1. RuAl(110)/Pca2_1-Hf0.5Zr0.5O2(001)/RuAl(110) heterostructure under short-circuit boundary conditions, 8 cation planes thick, ordered alloy, CsCl-type RuAl strained to fit the film, abrupt single-domain model, polarization counted from cubic fluorite, with 1/2 O removed and 1/2 N added for each outermost cation at its top interface, polarized away from the top interface: PBEsol on r2SCAN+rVV10 geometries (remark: the same calculation in HSE06 missed its lab check) electron barrier (interface that the polarization points away from) 1.40 eV, electron barrier (interface that the polarization points toward) 1.42 eV, hole barrier (interface that the polarization points away from) 2.64 eV, hole barrier (interface that the polarization points toward) 2.62 eV
2. amorphous Ga-Zn-O with Ga:Zn = 1:1, O atom (bonded to 2 Ga and 1 Zn at 1.81 to 2.27 Å), undefected host, quenched structure no. 7: LAK on r2SCAN geometries (remark: such values missed their lab check; a learned potential made the glass; the sign means little, as η is near 1) quadrupole coupling C_Q of ¹⁷O 4.24 MHz
3. H interstitial near the amorphous ZrO2/amorphous Al2O3 interface, site in a-ZrO2 at 1.9 Å from interface no. 2, bound to 1 O in the +1 state and to 2 Zr in the -1 state: TASK (remark: one site in one model; a metastable level in HSE06; the H stays a proton, with its electrons on the stack's own atoms; the same calculation in HSE06 missed its lab check) transition level above valence band of amorphous ZrO2 (0/-1) 2.87 eV
4. Ru substituting for one Si atom at a depth of 0.7 Å in Si/Ti-terminated TiSi(210), a > c > b: BEEF-vdW on rescaled rev-vdW-DF2 geometries (remark: the same calculation in rev-vdW-DF2 missed its lab check on pure metals) substitution energy (Ru taken from solid Ru, Si returned to solid Si) 1.30 eV, segregation energy (from the like site 5.0 Å deep, negative if this site is favored) -0.26 eV
5. aluminum nitride AlN, beryllium-vacancy pair (Be_Al–V_N), charge +1, spin 1/2, about Cs symmetry, nucleus: N with 4 Al at 1.84 to 1.91 Å, 1.84 Å from the atom with the most spin, mean of 2 alike: PBEsol on HSE06 geometries isotropic ¹⁴N hyperfine coupling a 5.48 MHz, axial ¹⁴N hyperfine coupling b (A∥ = a + 2b) 1.51 MHz, quadrupole coupling eQVzz/h of ¹⁴N 0.34 MHz, net spin on the atom (in its Voronoi cell) 0.031 electrons
6. baddeleyite-type HfO2, carbon-tungsten pair (C_O–W_Hf), charge -2, spin 1, on the O site with 4 Hf at a mean 2.20 Å, about C1 symmetry, nucleus: Hf with 7 O at 2.02 to 2.31 Å, 3.29 Å from the atom with the most spin: PBEsol on HSE06 geometries net spin on the atom (in its Voronoi cell) 0.005 electrons
7. the reaction Al(CH3)2Cl* → Al(CH3)2* + Cl* on Al-terminated Al3Ti(110) precovered with 3.6 CH3CH(CH3)O per nm², 1.4 nm² cell: harmonic transition-state theory on optB88-vdW//rev-vdW-DF2 (remark: the same calculation in rev-vdW-DF2 missed its lab check on clean surfaces' barriers; the layer rearranges into a higher form than its reference, and a lower one may exist; an adsorbed state may be short-lived; the saddle has no imaginary mode on a rigid slab; may be too fast, as any rise to the separated fragments isn't counted) log10 of the forward rate constant in s⁻¹ (200 °C) 6.4, log10 of the forward rate constant in s⁻¹ (300 °C) 7.4, log10 of the forward rate constant in s⁻¹ (400 °C) 8.1
8. additional boron atom in the amorphous Ti47N33O20 matrix, atom relaxed after insertion at the largest voids, unweighted mean over sites: PBEsol on r2SCAN geometries (remark: not checked against measurements; a learned potential made the glass) solution energy (against bulk B) 0.67 eV
9. hydroxylated bixbyite In2O3(111) surface with 3.4 bridging OH groups per nm², surface In atom (bonded to 5 O, and to Cl of the adsorbate; 1.3 Å below the adsorbate-free surface's top heavy atom) beside reacted HfCl4 (split into Cl3Hf (on In and O) and Cl (on In)), surface coverage 0.56 nm⁻²: PBEsol ΔSCF on r2SCAN+rVV10 geometries (remark: its lab check passed, but had no case like this; other products may be lower) core-level In 3d5/2 binding-energy shift (relative to the substrate's own line) 0.43 eV
10. α-cristobalite SiO2(101) with 4.9 single silanols per nm², reaction O-SiH2(OH)* + H2O → O-SiH(OH)2* + H2 (co-reactant's ligand exchange; following O-H* + SiH2(NEt2)2 → O-SiH2(NEt2)* + HNEt2 and then O-SiH2(NEt2)* + H2O → O-SiH2(OH)* + HNEt2; the grafted Si is bonded to one O of the surface), 1.63 nm² cell: transition-state theory on HSE06-D3(BJ)//r2SCAN+rVV10 with a CCSD(T) cluster correction (remark: r2SCAN+rVV10 missed its lab check on barriers; a higher saddle may lie on the way) log10 of the rate constant of crossing the barrier in s⁻¹ (from the adsorbed state, 300 °C) -3.5, log10 of the rate constant of crossing the barrier in s⁻¹ (from the adsorbed state, 400 °C) -1.4
11. amorphous indium gallium zinc oxide with an atomic ratio of In:Ga:Zn = 3:2:1, O atom (bonded to 3 In and 1 Ga at 2.10 to 2.18 Å), undefected host, quenched structure no. 3: r2SCAN with semicore states (remark: such values missed their lab check; a learned potential made the glass) quadrupole coupling C_Q of ¹⁷O 1.82 MHz
12. otherwise clean GaAs(111)A-(2×2), reaction C(CH3)3* → H* + CH2C(CH3)2(g) (β-hydride elimination; the group's β H atom goes to a surface As atom that is bonded to its site) at two bonded surface atoms (Ga-C(CH3)3 and bare As), surface cell area 1.66 nm²: r2SCAN+rVV10 Bader charge of the reacting Ga atom at the transition state 0.84 e, Bader charge of the reacting As atom at the transition state -0.44 e, Bader charge of the reacting H atom at the transition state -0.07 e
13. luzonite Ga3AlAs4 [P-43m, No. 215], copper interstitial defect (Cu_i), atomically ordered alloy, each species in equilibrium with its pure elemental phase: rev-vdW-DF2 with HSE06 band edges (remark: a lower state may be missing; not checked against measurements) formation energy with Fermi level in mid gap 1.59 eV, most stable charge with Fermi level in mid gap 1 e
14. decomposition of surface-bound (CH3)2NNH2 to surface-bound CH3N(CH2)NH2 and H on Rh(111) with 9.9 coadsorbed CO per nm², 1.01 nm² surface supercell: harmonic transition-state theory on RPBE//rev-vdW-DF2 (remark: the layer rearranges into a higher form than its reference, and a lower one may exist; may be too fast, as any rise to the separated fragments isn't counted; the reactant is unbound in this method, so this means little) log10 of the forward rate constant in s⁻¹ (200 °C) 8.0, log10 of the forward rate constant in s⁻¹ (300 °C) 9.1, log10 of the forward rate constant in s⁻¹ (400 °C) 9.9
15. antiferrodistortive SrTiO3, cadmium replacing titanium (Cd_Ti), M_tot = 1 μ_B at q = -1, M_tot = 0 μ_B at q = -2: DFT-r2SCAN (remark: one charge is never the lowest (negative U); one charge would lose its carrier to a band; depends on the cell's size; may include a distortion of the host itself; such energies were too low in their lab check) vertical emission energy if radiative (electron capture at charge -1) 1.69 eV, vertical photoionization energy (hole release from charge -1) 0.61 eV
16. amorphous In-Ga-Zn oxide (In:Ga:Zn = 1:2:1), O atom (bonded to 2 In, 1 Ga and 1 Zn at 1.94 to 2.22 Å), defect-free, quenched sample 8: r2SCAN with semicore states (remark: such values missed their lab check; a learned potential made the glass) quadrupole coupling C_Q of ¹⁷O -2.08 MHz
17. Ta on 1L 1T-ZrS2 (one adsorbed atom): transition-state theory on r2SCAN+rVV10 (remark: this method missed its lab check on barriers; may depend on the cell and k-mesh) rate per path of hopping in the easiest direction (25 °C) 7.3e-07 s⁻¹, rate per path of hopping in the easiest direction (100 °C) 0.0043 s⁻¹, rate per path of hopping in the easiest direction (250 °C) 86 s⁻¹, rate per path of hopping in the easiest direction (400 °C) 21000 s⁻¹
18. 4H-SiC [P63mc], vanadium (V, which isn't a vacancy) on Si's site next to interstitial F, 4H polytype, charge +1, spin 1/2, on the quasi-cubic site of Si, about C1 symmetry, nucleus: Si with 4 C at 1.87 to 1.89 Å, 3.22 Å from the atom with the most spin: DFT-HSE06 (remark: the isotropic part lacks core polarization) principal ²⁹Si hyperfine value (smallest in size) -8.95 MHz, principal ²⁹Si hyperfine value (middle in size) -9.40 MHz, principal ²⁹Si hyperfine value (largest in size) -10.9 MHz
19. gaseous HfEt(NMe2)2, name: bis(dimethylamido)(ethyl)hafnium: G0W0@ωB97X-D3(BJ)//ωB97X-D3(BJ) (remark: not checked against measurements) binding energy of occupied level 19 (counted from the highest, with levels of like energy grouped) 19.8 eV, binding energy of occupied level 20 (counted from the highest, with levels of like energy grouped) 22.8 eV, binding energy of occupied level 21 (counted from the highest, with levels of like energy grouped) 23.3 eV, binding energy of occupied level 22 (counted from the highest, with levels of like energy grouped) 27.0 eV, binding energy of occupied level 23 (counted from the highest, with levels of like energy grouped) 39.1 eV, binding energy of occupied level 24 (counted from the highest, with levels of like energy grouped) 39.4 eV
20. tetragonal (P42/nmc) ZrO2 with Lu on 6.25% of the cation sites and compensating vacancies on 1.56% of the O sites, clamped to the polar phase's (001) plane at -2% biaxial strain, in its own lowest orientation, one quasi-random Zr30Lu2O63 cell: HSE06 on r2SCAN+rVV10 geometries (remark: the same calculation in r2SCAN+rVV10 missed its lab check) energy relative to the polar Pca21 film -3.8 meV per formula unit
21. amorphous Ga-Zn-O with Ga:Zn = 5:1, Ga atom (bonded to 4 O; 3.26 Å from the defect) at interstitial H (charge -1; as a hydroxyl; nearest metals Ga at 2.4 Å, Ga at 2.5 Å, Ga at 2.6 Å, Ga at 3.1 Å and Ga at 3.2 Å): DFT-r2SCAN (remark: such values missed their lab check; a learned potential made the glass; metals trap two of the electrons; includes a lasting rearrangement of the glass) quadrupole coupling C_Q of ⁷¹Ga 19.9 MHz, field-gradient asymmetry η 0.48
22. hydrogen loss from adsorbed H2O2 (H2O2* → OOH* + H*) on the Ir(111) slab carrying 1.9 preadsorbed C5H4Me groups per nm², 1.61 nm² surface supercell: harmonic transition-state theory on r2SCAN+rVV10//rev-vdW-DF2 (remark: the same calculation in rev-vdW-DF2 missed its lab check on clean surfaces' barriers; any barrier to entering the layer is left out) log10 of the reaction probability per collision from the gas (300 °C, if the layer doesn't block it) 0.0
23. amorphous In-Ga-O with In:Ga = 1:5, O atom (bonded to 3 Ga; 2.68 Å from the defect) (the lower in coupling of 2 such) at an O vacancy holding two H (charge 0; as two H on metals; the missing O was bonded to 3 Ga; nearest metals Ga at 1.9 Å, Ga at 2.0 Å, Ga at 2.1 Å, Ga at 3.7 Å and Ga at 3.9 Å): LAK on r2SCAN geometries (remark: such values missed their lab check; a learned potential made the glass) quadrupole coupling C_Q of ¹⁷O 3.43 MHz
24. the reaction Al(EtCp)I2* → AlI2* + (EtCp)* on Al-terminated Ni2Al3(10-11): optB88-vdW//rev-vdW-DF2 (remark: the same calculation in rev-vdW-DF2 missed its lab check; an adsorbate's ring lies on the surface, and has nearly left its metal) activation barrier from the adsorbed reactant 0.62 eV